Simulation summary

amorphous InGaZnO4 (cooled at 270 K/ps), Zn atom (bonded to 4 O; 3.81 Å from the defect) at an O vacancy holding two H (charge +2; as one H on metal and a hydroxyl; the missing O was bonded to 1 In, 1 Ga and 2 Zn; nearest metals Ga at 1.8 Å, In at 2.1 Å, Zn at 2.4 Å, Zn at 2.5 Å and In at 3.5 Å) by LAK on r2SCAN geometries (remark: such values missed their lab check; a learned potential made the glass) → C_Q (e²qQ/h) of ⁶⁷Zn 26.8 MHz